DFT results

Formula, System, Functional, Remark, Result
Cl on O's site in amorphous In-Zn oxide (In:Zn = 1:3), "at an O site originally bonded to In at 2.08 Å, In at 2.11 Å, Zn at 2.15 Å, In at 2.35 Å", HSE06 (relaxed in HSE06), a learned potential made the glass; not checked against measurements; one site in one model; includes a lasting rearrangement of the glass, "energy of the oxygen vacancy filling reaction with half a molecule of Cl2 (defect charge 0 unfilled and +1 filled, Fermi level at the conduction band minimum, negative if favoured) -1.24 eV; energy of the oxygen vacancy filling reaction with half a molecule of Cl2 (defect charge +2 unfilled and +1 filled, Fermi level at the conduction band minimum, negative if favoured) -0.75 eV"
chlorine substituting for oxygen in amorphous indium gallium zinc oxide (In:Ga:Zn = 5:1:3), "O site, original bond lengths 2.10 Å (Zn) and 2.10, 2.12, 2.33 Å (In)", HSE06 (relaxed in HSE06), a learned potential made the glass; not checked against measurements; one site in one model; includes a lasting rearrangement of the glass, "energy of the oxygen vacancy filling reaction with half a molecule of Cl2 (defect charge 0 unfilled and +1 filled, Fermi level at the conduction band minimum, negative if favoured) -2.02 eV; energy of the oxygen vacancy filling reaction with half a molecule of Cl2 (defect charge +2 unfilled and +1 filled, Fermi level at the conduction band minimum, negative if favoured) -1.60 eV"
N_O in amorphous Ga-Zn oxide (Ga:Zn = 1:2), in place of an O atom that had two Ga neighbors at 1.86 and 1.88 Å and one Zn neighbor at 1.96 Å, r²SCAN, "a learned potential made the glass; not checked against measurements, and a related check on crystals missed; one site in one model", "energy of the oxygen vacancy filling reaction with half a molecule of N2 (defect charge 0 unfilled and -1 filled, Fermi level at the conduction band minimum, negative if favoured) -0.72 eV; energy of the oxygen vacancy filling reaction with half a molecule of N2 (defect charge +2 unfilled and -1 filled, Fermi level at the conduction band minimum, negative if favoured) -1.21 eV"
Cl_O in amorphous Ga-Zn oxide (Ga:Zn = 5:1), "O site originally coordinated by three Ga atoms at 1.79, 1.88 and 1.91 Å", r²SCAN, a learned potential made the glass; not checked against measurements; one site in one model, "energy of the oxygen vacancy filling reaction with half a molecule of Cl2 (defect charge 0 unfilled and +1 filled, Fermi level at the conduction band minimum, negative if favoured) -0.26 eV"